When the recoil ejection of N from the surface of N-modified Mo(100) (7.6 N nm⁻² added to the bare surface) (0.79 nm² slab at 0 K, N launched along the outward normal from 0.03 Å below the top atom, 4 bonds to substrate Mo) is calculated with DFT-r2SCAN (remark: this method missed its lab check on differences between elements' cohesive energies), the frozen-atom removal energy (to take neutral N far away with every atom frozen) is 7.09 eV.

We ran RPBE on PtAl2 in Fm-3m (fluorite-type structure, in biaxial tension in (100), equal strains in the plane, free along its normal) (remark: past the first instability in r2SCAN) and found that its mean in-plane true stress (at 12% biaxial strain) is 15.6 GPa, its mean in-plane true stress (at 14% biaxial strain) is 17.0 GPa, its mean in-plane true stress (at 16% biaxial strain) is 18.1 GPa, its mean in-plane true stress (at 18% biaxial strain) is 19.0 GPa, its mean in-plane true stress (at 20% biaxial strain) is 19.6 GPa and its mean in-plane true stress (at 22% biaxial strain) is 19.8 GPa.

When Au on Al's site in wurtzite AlN in P63mc (charge -1, spin 1/2, about C3v symmetry, nucleus: N with 3 Al at 1.86 Å and 1 Au at 2.15 Å, 2.15 Å from the atom with the most spin) is calculated with DFT-HSE06, the isotropic ¹⁴N hyperfine coupling a is 21.3 MHz, the axial ¹⁴N hyperfine coupling b (A∥ = a + 2b) is 15.3 MHz, the quadrupole coupling eQVzz/h of ¹⁴N is 3.53 MHz, the field-gradient asymmetry η is 0.00, the net spin on the atom (in its Voronoi cell) is 0.299 electrons and the net s spin on the atom (in its PAW sphere) is 0.011 electrons.

We ran DD-r2SCAN on a defect pair of a vacant Ga site and a Zn-on-Ga substitution in GaN (total magnetic moment 0 μB for q = 0 and 1 μB for q = -1, metastable configuration at q = -1) (remark: the same atoms are lower as another defect; such values missed their lab check) and found that its vertical emission energy if radiative (electron capture at charge 0) is 0.51 eV, its vertical photoionization energy (electron release from charge -1) is 2.53 eV, its vertical emission energy if radiative (hole capture at charge -1) is 1.16 eV and its vertical photoionization energy (hole release from charge 0) is 3.18 eV.

When a Zn atom (with a share of the trapped electrons; neighbours O at 1.94, 2.09 and 2.33 Å; nearest metal Ga at 2.49 Å; 1.63 Å from the defect) at an O vacancy (charge 0; the missing O was bonded to 2 Ga and 1 Zn; nearest metals Zn at 1.6 Å, Ga at 1.7 Å, Ga at 2.3 Å, Ga at 2.8 Å and Zn at 3.7 Å) in amorphous indium gallium zinc oxide with an atomic ratio of In:Ga:Zn = 1:2:1 is calculated with DFT-r2SCAN (remark: such values missed their lab check; a learned potential made the glass; the sign means little, as η is near 1), the quadrupole coupling C_Q of ⁶⁷Zn is -27.9 MHz and the field-gradient asymmetry η is 0.94.

We ran LAK on r2SCAN geometries on an O atom (bonded to 2 In, 1 Ga and 1 Zn; 2.55 Å from the defect) at an O vacancy (charge 0; the missing O was bonded to 1 Ga and 3 Zn; nearest metals Ga at 1.6 Å, Zn at 1.7 Å, Zn at 1.9 Å, Zn at 2.4 Å and Zn at 3.4 Å) in amorphous indium gallium zinc oxide with an atomic ratio of In:Ga:Zn = 2:1:3 (remark: such values missed their lab check; a learned potential made the glass) and found that its quadrupole coupling C_Q of ¹⁷O is 3.10 MHz.

When a defect pair of a Zn-on-Ga substitution and a Si-on-Ga substitution in beta-Ga2O3 in C2/m, No. 12 (charge +1, spin 1/2, on the Ga site with 4 O at a mean 1.84 Å and the Ga site with 4 O at a mean 1.84 Å, about C1 symmetry, nucleus: O with 2 Ga at 1.91 to 2.03 Å and 1 Zn at 2.02 Å, with the most spin) is calculated with r2SCAN on HSE06 geometries, the quadrupole coupling eQVzz/h of ¹⁷O is -7.58 MHz and the net spin on the atom (in its Voronoi cell) is 0.627 electrons.

We ran DD-RSH-CAM on an Ag-on-Cd substitution in CdTe and found that its distance from the Ag atom to its nearest neighbour, Te (charge 0) is 2.77 Å, its displacement of the Ag atom from the lattice site (charge 0) is 0.01 Å, its distance from the Ag atom to its nearest neighbour, Te (charge -1) is 2.78 Å and its displacement of the Ag atom from the lattice site (charge -1) is 0.01 Å.

We ran PBE0-D3(BJ) on r2SCAN+rVV10 geometries on the reaction In-O + HBr → In-Br + H-O of one molecule with one In-O bond in In2O3 (amorphous) (single representative site, r(In–O) = 2.24 Å, 6 O on the attacked In, 4 In on the leaving O, angles to the bond 90°/110°/167°) (remark: the same calculation in r2SCAN+rVV10 missed its lab check on reaction energies; a learned potential made the glass; other bonds change too; the search is unsure in glasses with a metal; the molecule falls apart with no barrier; the energy may include a settling of the glass) and found that its reaction energy (from the free gas and the empty glass, negative if favourable) is 0.72 eV.

We ran r2SCAN molecular dynamics on one impact of a neutral 25 eV Ne atom on (2×1)-reconstructed silicon (100) surface with one chlorine atom bonded to each dimer atom (normal incidence, aim point 0.1 Å from the highest-lying Si, line–atom distances 0.75 Å (Cl, 1.9 Å above top) and 0.10 Å (Si, at top), 0 K slab, depth = distance below the highest host atom, negative when above) (remark: one trajectory, not a mean) and found that its kinetic energy of the slab (at 27.2 fs) is 12.59 eV, its kinetic energy of the slab (at 36.2 fs) is 14.54 eV, its kinetic energy of the slab (at 65 fs) is 13.27 eV, its kinetic energy of the slab (at 94.9 fs) is 11.04 eV, its kinetic energy of the slab (at 118.9 fs) is 7.93 eV and its kinetic energy of the slab (at 160.9 fs) is 7.60 eV.

We ran DFT-HSE06 on Ge on C's site next to S on C's site in C in Fd-3m (charge -1, spin 1/2, about Cs symmetry, nucleus: C with 4 C at 1.51 to 1.59 Å, 4.17 Å from the atom with the most spin, mean of 2 alike) and found that its principal ¹³C hyperfine value (smallest in size) is 22.3 MHz, its principal ¹³C hyperfine value (middle in size) is 23.1 MHz, its principal ¹³C hyperfine value (largest in size) is 23.9 MHz and its core-polarization part of the isotropic ¹³C hyperfine coupling is 1.04 MHz.

We ran DFT-r2SCAN on an In atom (bonded to 5 O; 3.78 Å from the defect) at interstitial H (charge -1; as H on metal; nearest metals Zn at 1.6 Å, Zn at 1.7 Å, In at 2.9 Å, In at 3.3 Å and Zn at 3.6 Å) in amorphous InZnO_x (In/Zn = 2/1) (remark: not checked against measurements; a learned potential made the glass; usually not the lowest form at this charge; includes a lasting rearrangement of the glass; without the cell's charged background, about 0.2 eV higher per unit of positive charge; with the core hole its sign may differ) and found that its initial-state In 1s binding-energy shift (relative to its element's mean in the defect-free film) is 0.17 eV and its initial-state In 1s binding-energy shift (relative to the same atom without the defect) is 0.12 eV.